Simulation summary

[DFT (r2SCAN)] LaY4Mg (space group P4/mmm): volume-normalized absorption cross section of a small nanosphere in water (400–700 nm) = 19 μm²/μm³, volume-normalized absorption cross section of a small nanosphere in water (700–1350 nm) = 5.8 μm²/μm³
[DFT (r2SCAN)] Y3TaPt12 (space group P4/mmm): volume-normalized absorption cross section of a small nanosphere in water (400–700 nm) = 7.9 μm²/μm³, volume-normalized absorption cross section of a small nanosphere in water (700–1350 nm) = 2.8 μm²/μm³
[DFT (r2SCAN)] Y2RhSi3 (space group P63/mmc): volume-normalized absorption cross section of a small nanosphere in water (400–700 nm) = 15 μm²/μm³, volume-normalized absorption cross section of a small nanosphere in water (700–1350 nm) = 5.7 μm²/μm³
[DFT (r2SCAN)] Hf5ZrZn6 (space group Immm): volume-normalized absorption cross section of a small nanosphere in water (400–700 nm) = 13 μm²/μm³, volume-normalized absorption cross section of a small nanosphere in water (700–1350 nm) = 4.0 μm²/μm³